formula & space group & case & method & remark & result \\
\hline
HfRu6Sn & P4/mmm & - & DFT-LDA & - & near-Fermi-level density of states (DOS, window half-width ≈ 0.2 eV) 1.355 states/eV per atom \\
Pt3Cu7 & Amm2 & - & DFT (PBEsol) & - & near-Fermi-level density of states (DOS, window half-width ≈ 0.2 eV) 0.522 states/eV per atom \\
monoclinic As$_{2}$La$_{4}$SSe$_{2}$ & C2/m & -1% uniaxial strain along [010] & DFT (PBEsol) & - & near-Fermi-level density of states (DOS, window half-width ≈ 0.2 eV) 0.393 states/eV per atom; E$_{strain}$ 0.618 meV/atom; uniaxial stress (tension positive) -0.683 GPa \\
tetragonal Au$_{7}$Co & I4/mmm & - & r2SCAN meta-GGA & not the ground state & near-Fermi-level density of states (DOS, window half-width ≈ 0.2 eV) 0.880 states/eV per atom; spin polarisation near the Fermi level -69.20 %; largest on-site spin moment 2.020 μ_B \\
tetragonal CuNi$_{4}$Pt$_{4}$ & I4/mmm & +3% biaxial strain in the (110) plane & DFT (PBEsol) & - & near-Fermi-level density of states (DOS, window half-width ≈ 0.2 eV) 1.691 states/eV per atom; spin polarisation near the Fermi level -53.51 %; largest on-site spin moment 0.628 μ_B; E$_{strain}$ 14.44 meV/atom; average of the two in-plane principal stresses (tension taken as positive) 5.427 GPa \\
orthorhombic titanium triselenide & Cmcm & +2.4% biaxial strain in the (010) plane & rev-vdW-DF2 & - & near-Fermi-level density of states (DOS, window half-width ≈ 0.2 eV) 0.167 states/eV per atom; E$_{strain}$ 6.887 meV/atom; average of the two in-plane principal stresses (tension taken as positive) 2.284 GPa \\
tetragonal CuMgSTe & P4/mmm & - & AM05 & - & near-Fermi-level density of states (DOS, window half-width ≈ 0.2 eV) 0.420 states/eV per atom; average band velocity magnitude at E$_{F}$ 5.285 10⁵ m/s \\
tetragonal CuRh$_{3}$Sc$_{4}$ & P4/mmm & - & MS2 & - & near-Fermi-level density of states (DOS, window half-width ≈ 0.2 eV) 0.448 states/eV per atom \\
Co5Ni3Ru2 & Amm2 & - & HSE06 hybrid DFT & - & near-Fermi-level density of states (DOS, window half-width ≈ 0.2 eV) 0.414 states/eV per atom; spin polarisation near the Fermi level -30.27 %; largest on-site spin moment 2.090 μ_B \\
Ca2Mo2NO5 & P4/mmm & - & r2SCAN+rVV10 & - & near-Fermi-level density of states (DOS, window half-width ≈ 0.2 eV) 0.228 states/eV per atom \\
monoclinic BaCdLaSrTe$_{4}$ & P2/m & - & r2SCAN meta-GGA & - & near-Fermi-level density of states (DOS, window half-width ≈ 0.2 eV) 0.554 states/eV per atom; shear modulus (VRH average) 17.55 GPa; Hill Young's modulus E$_{H}$ 44.95 GPa; Hill-averaged Poisson ratio 0.281; isotropic aggregate V$_{P}$ 3.200 km s⁻¹; isotropic aggregate V$_{S}$ 1.766 km s⁻¹ \\
Ta2Ag2C & R-3m & - & DFT-LDA & - & near-Fermi-level density of states (DOS, window half-width ≈ 0.2 eV) 0.556 states/eV per atom \\
trigonal Mo$_{3}$Os$_{2}$V$_{4}$ & P-3m1 & at 8 GPa & DFT (PBEsol) & - & near-Fermi-level density of states (DOS, window half-width ≈ 0.2 eV) 0.618 states/eV per atom \\
cubic AlFeOsTi & F-43m & - & DFT (PBEsol) & - & near-Fermi-level density of states (DOS, window half-width ≈ 0.2 eV) 0.824 states/eV per atom; average band velocity magnitude at E$_{F}$ 2.698 10⁵ m/s; spin polarisation near the Fermi level -53.29 %; shear modulus (VRH average) 107.7 GPa; Hill Young's modulus E$_{H}$ 278.2 GPa; elastic tensor component C$_{11}$ 340.3 GPa \\
monoclinic OsRh$_{8}$Ru & P2/m & - & HSE06 hybrid DFT & - & near-Fermi-level density of states (DOS, window half-width ≈ 0.2 eV) 0.846 states/eV per atom \\
tetragonal Al$_{2}$AuGeSr & I4mm & on the lattice of SrAuIn2Ge & BEEF-vdW & - & near-Fermi-level density of states (DOS, window half-width ≈ 0.2 eV) 0.346 states/eV per atom \\